Computed values

We ran DFT-r2SCAN on a neutral gold vacancy defect (site 4 of 5) in Au5GaSn4 (space group #1) (30-atom host supercell) and found that its average displacement of first-nearest-neighbor atoms away from the defect site is 0.033 Å and its largest host-atom relaxation distance is 0.383 Å.
We ran DFT-r2SCAN on a neutral gallium vacancy defect in In2GaPAs2 (space group #1) (36-atom host supercell) and found that its average displacement of first-nearest-neighbor atoms away from the defect site is -0.196 Å and its largest host-atom relaxation distance is 0.265 Å.
We ran DFT-HSE06 on a neutral tellurium-on-selenium antisite defect (site 3 of 3) in Pb8Se5Te3 (space group #166) (48-atom host supercell) and found that its average displacement of first-nearest-neighbor atoms away from the defect site is 0.104 Å and its largest host-atom relaxation distance is 0.105 Å.
When a neutral vanadium-on-chromium antisite defect (next to 2 Cr and 6 V) in V3Cr5 (space group #229) (32-atom host supercell) is calculated with DFT-r2SCAN, the average displacement of first-nearest-neighbor atoms away from the defect site is 0.025 Å and the largest host-atom relaxation distance is 0.028 Å.
We ran DFT-r2SCAN on a neutral zinc vacancy defect in CaCu2Zn2 (space group #139) (25-atom host supercell) and found that its average displacement of first-nearest-neighbor atoms away from the defect site is -0.787 Å and its largest host-atom relaxation distance is 0.797 Å.
We ran DFT-PBEsol on a neutral antimony-on-indium antisite defect (site 4 of 5) in In5SnSb3Te (space group #1) (30-atom host supercell) and found that its average displacement of first-nearest-neighbor atoms away from the defect site is 0.113 Å and its largest host-atom relaxation distance is 0.514 Å.
We ran DFT-r2SCAN on a neutral barium-on-strontium antisite defect in Ba2SrZn2Ga2 (space group #166) (28-atom host supercell) and found that its average displacement of first-nearest-neighbor atoms away from the defect site is 0.070 Å and its largest host-atom relaxation distance is 0.088 Å.
We ran DFT-r2SCAN on a neutral sulfur vacancy defect (site 4 of 6) in Cd7S6Se (space group #160) (42-atom host supercell) and found that its average displacement of first-nearest-neighbor atoms away from the defect site is -0.288 Å and its largest host-atom relaxation distance is 0.633 Å.
When a neutral gallium vacancy defect (5-fold site) in CaZnGa3 (space group #119) (25-atom host supercell) is calculated with DFT-r2SCAN, the average displacement of first-nearest-neighbor atoms away from the defect site is -0.216 Å and the largest host-atom relaxation distance is 0.258 Å.
When a neutral tungsten vacancy defect (next to 2 Mo, 4 Ta and 2 W) in Ta2W3Mo2 (space group #12) (28-atom host supercell) is calculated with DFT-r2SCAN, the average displacement of first-nearest-neighbor atoms away from the defect site is -0.051 Å and the largest host-atom relaxation distance is 0.077 Å.
When a neutral copper vacancy defect (next to 3 Ga and 6 La) in LaCuGa (space group #157) (27-atom host supercell) is calculated with DFT-r2SCAN, the average displacement of first-nearest-neighbor atoms away from the defect site is -0.007 Å and the largest host-atom relaxation distance is 0.149 Å.
We ran DFT-r2SCAN on a neutral tungsten-on-aluminum antisite defect (next to 9 Al and 3 W) in WAl5 (space group #2) (36-atom host supercell) and found that its average displacement of first-nearest-neighbor atoms away from the defect site is -0.011 Å and its largest host-atom relaxation distance is 0.065 Å.